DFT results

| crystal | functional | formation energy [eV/atom] |
|---|---|---|
| PbFCl-type lanthanum fluoride selenide | r2SCAN meta-GGA | -3.3 |